DFT results

monoclinic CeZr6Sn16TcO48 (C2/m, No. 12); r²SCAN; formation energy: -2.3 eV/atom
Ba3ZnTa2O9 (P-3m1); HSEsol; formation energy: -3.0 eV/atom
Zr8O3N6 (R-3m); r²SCAN; formation energy: -2.3 eV/atom
triclinic Sc10C3O8 (P-1, No. 2); r²SCAN; formation energy: -2.8 eV/atom
orthorhombic Sr7Cu16SnO24 (Pmm2, No. 25); r2SCAN+U; formation energy: -1.5 eV/atom
monoclinic AgSc2Te3 (C2/m, No. 12); r²SCAN; formation energy: -1.0 eV/atom
KAg2SbS4 (I-42m); r²SCAN; formation energy: -0.5 eV/atom
monoclinic holmium tantalate (C2/c, No. 15); HSE06; formation energy: -3.4 eV/atom